Computed values

Within HSE06, orthorhombic SnGe3O8 (space group Immm, no. 71) is found to have a theoretical electronic band gap of 3.28 eV. orthorhombic Cu3TaSe2S2 (space group Cmm2, no. 35) was studied in r²SCAN, where its total magnetic moment per atom equals 0.00 Bohr magnetons per atom. The (100) surface of tetragonal Ba3Cu2ScInO5Te2 (space group I4mm, no. 107) was studied in r²SCAN, where its work function φ equals 2.86 eV. Within r²SCAN, the (10-1) surface of Hf4Pt2In5 (space group P2/m) is found to have a surface energy of 1.10 J/m². Within r²SCAN, triclinic RbLa3Hf4Sb2Te2O24 (space group P1, no. 1) is found to have a total magnetic moment per atom of 0.00 Bohr magnetons per atom. Y11W12O45(BO3) (space group Cm) was studied in r2SCAN+U, where its formation energy per atom equals -2.86 eV atom⁻¹. Within r²SCAN, the (100) surface of Ga2Sn2S5 (space group Pna21) is found to have a surface energy of 0.26 J/m². The (101) surface of orthorhombic lanthanum tantalate (space group Pbca, no. 61) was studied in r²SCAN (remark: perhaps lowered by a distortion), where its surface energy equals 1.16 J/m². Within r2SCAN, against HSE06's band edges, an interstitial H atom (H(i)) in orthorhombic BeGeAs2 (space group Pca21, no. 29) is found to have a donor level below the CBM of 0.64 eV, an acceptor transition level relative to the valence band maximum of 0.62 eV, a deepest defect energy level (above the VBM or below the CBM, whichever is closer) of 0.62 eV and a formation energy of interstitial H⁺ with the Fermi level at the valence band maximum of 1.56 eV. Within r²SCAN, hexagonal CaFe2Ni3 (space group P6/mmm, no. 191) is found to have a formation energy per atom of -0.08 eV atom⁻¹. Within r²SCAN, hexagonal NaB6 (space group P6/mmm, no. 191) is found to have a formation energy per atom of 0.09 eV atom⁻¹. Within HSE06, LuZnBe(PO4)F4 (space group I-4m2) is found to have a theoretical electronic band gap of 6.36 eV. cubic silver telluride (space group I4132, no. 214) (ion: Ag, by: vacancy, directions: 1) was studied in r2SCAN+rVV10 (on a learned potential's structures, which DFT didn't relax again where its forces were small, with any size correction from that potential's own relaxations), where its Em(V_Ag) along the lowest-barrier path equals 0.07 eV. The (311) surface of Be3GePN5 (space group C2) was studied in r²SCAN (remark: may be polar), where its surface energy equals 2.69 J/m². trigonal ZnGa3Ge2As3Te (space group P-3m1, no. 164) was studied in r²SCAN, where its ρ_calc equals 5.36 g/cc, its E_hull (compound itself excluded from the hull) equals 93 meV/atom, its energy of cohesion equals 3.16 eV atom⁻¹ and its electronic density of states at the Fermi level N(EF) equals 0.24 per eV per atom. Within r²SCAN, hexagonal Ce2AsO2 (space group P63/mmc, no. 194) is found to have a ρ_calc of 6.72 g/cc, an E_hull (compound itself excluded from the hull) of 35 meV/atom, an energy of cohesion of 6.24 eV atom⁻¹ and an electronic density of states at the Fermi level N(EF) of 1.08 per eV per atom. Ir5Al4Si (space group R-3m) was studied in r²SCAN, where its atomic volume equals 13.4 Å³/atom. A neutral O vacancy defect (Vac(O)) in monoclinic BiW2O6 (space group C2/c, no. 15) (at the O-rich extreme) was studied in r²SCAN, where its ΔEf equals 4.16 eV. Within r²SCAN, the (112) surface of tetragonal CaGa4 (space group I4/mmm, no. 139) is found to have a surface energy of 0.61 J/m². A neutral N vacancy defect (Vac(N)) in rhombohedral MgZrN2 (space group R3m, no. 160) (at the N-rich extreme) was studied in r²SCAN, where its ΔEf equals 3.03 eV. A neutral Li vacancy defect (Vac(Li)) in trigonal Li3Ag9Te2 (space group P-3, no. 147) (at the Li-rich extreme) was studied in r²SCAN, where its ΔEf equals 1.62 eV. rhombohedral Cs3RbH2 (space group R-3m, no. 166) was studied in r2SCAN+rVV10, where its atomic volume equals 50.0 Å³/atom. CaMgW2O8 (space group P21/c) was studied in HSE06, where its atomic volume equals 15.3 Å³/atom. Within r2SCAN+rVV10, tetragonal Cs4Ta2Ni3Zn2As7 (space group P-4m2, no. 115) is found to have a ρ_calc of 6.45 g/cc, an E_hull (compound itself excluded from the hull) of 32 meV/atom, an energy of cohesion of 3.82 eV atom⁻¹ and an electronic density of states at the Fermi level N(EF) of 0.21 per eV per atom.